First-principles data

monolayer CuGaP2Se6 in the CuInP2S6 structure (antipolar, alternating rows of cells oppositely polarized, at the polar structure's cell) was studied in r2SCAN+rVV10 (remark: not checked against measurements), where its ΔE relative to the polar state equals -44.5 meV per 10-atom cell.
Within r2SCAN+rVV10, monolayer CuSbP2S6 in the CuInP2S6 structure (in a form with the mobile ion in the middle plane, moved towards the phosphorus, on the polar form's lattice) (remark: not checked against measurements) is found to have a ΔE relative to the polar state of 227.29 meV per 10-atom cell.